Within r2SCAN meta-GGA, AgAlSO<sub>5</sub> (C2/c) (remark: without LO-TO splitting) is found to have a highest zone-center phonon frequency of 1123 cm⁻¹.

wurtzite MgTe (P63mc) (+4.5% shear strain between [11-20] and [0001]) was studied in HSE06 hybrid DFT, where its theoretical band gap equals 3.20 eV. When unstrained MgTe (β, wurtzite, P63mc) is measured, the band gap is 3.49 eV (direct).

InAl<sub>7</sub>N<sub>5</sub>AsP<sub>2</sub> (Pm) was studied in HSE06 hybrid DFT, where its theoretical band gap equals 0.34 eV.

YScPdAg (Amm2) was studied in r2SCAN meta-GGA, where its density equals 6.720 g/cm³, its mean distance to the nearest neighbour equals 2.840 Å, its lattice constant a equals 4.650 Å, its lattice constant b equals 3.583 Å, its lattice constant c equals 10.33 Å and its mean distance from the Ag site to its 9 nearest neighbours equals 2.940 Å.

Within DFT (PBEsol), NbPdGe (P-62m) is found to have an elastic constant C33 of 262.2 GPa, an elastic constant C44 of 110.8 GPa, a Poisson's ratio (Hill average) of 0.309, a longitudinal speed of sound in a polycrystal of 5.700 km/s, a transverse speed of sound in a polycrystal of 2.995 km/s and an elastic Debye temperature of 399.3 K.

Within DFT (PBEsol), NiGa<sub>2</sub>S<sub>4</sub> (nickel gallium sulfide) (I-4) is found to have a lowest optical phonon at the zone centre (negative if imaginary) of 88.66 cm⁻¹.

BaHfAs<sub>2</sub>O<sub>8</sub> (C2/m) (at a pressure of 8 GPa) was studied in r2SCAN meta-GGA (remark: doubtful: two programs disagree under PBEsol), where its shortest distance from O to its first shell of neighbours equals 1.650 Å.

Within HISS+SOC, Mg<sub>3</sub>Y<sub>2</sub>Hf (P4/mmm) is found to have a theoretical band gap of 0.00 eV.

Within BEEF-vdW, Ti<sub>3</sub>Ir<sub>2</sub>Ga<sub>3</sub> (P-62m) is found to have a density of states within about 0.4 eV of the Fermi level of 0.559 states/eV per atom.

tetragonal VIr was studied in DFT (PBEsol), where its lowest optical phonon at the zone centre (negative if imaginary) equals 178.6 cm⁻¹.

PdTeO<sub>3</sub> (P2<sub>1</sub>/m) ((001)-plane biaxial strain: +1%, cell clamped out of plane) was studied in DD-r2SCANH, where its theoretical band gap equals 2.42 eV.

Within HSE06 hybrid DFT, rock-salt titanium carbide (Fm-3m) (uniaxially strained by +1.5% along [110]) (remark: without LO-TO splitting) is found to have a highest zone-center phonon frequency of 531 cm⁻¹.